Simulation summary

Ca5Se4S (Immm) by GW (G0W0@r2SCAN) => theoretical bandgap 4.03 eV
FO4STl3 (P-43m) by r2SCAN + SOC => r2SCAN band gap with spin-orbit coupling 2.56 eV